Formula  Space group  Case  Theory  Result
InGa2Al3As6  P3m1  +1.6% uniaxial strain along [11-20], other dimensions held  GGA-PBEsol  mean electron effective mass 0.07 electron masses
V3Si4Ge2  C2, monoclinic  -  PET-OMAD-S (machine-learned potential)  formation energy -0.47 eV per atom